Simulation summary

DFT-r2SCAN predicts that bismuth at the Σ3 (112)[1$\bar{1}$0] symmetric tilt grain boundary in fcc copper (solute coverage of one atom per 0.63 nm²) (remark: not checked against measurements) has a segregation energy to the free surface, referenced to a substitutional solute in bulk Cu, without solute migration to another surface site after cleavage (negative favours segregation) of -2.16 eV.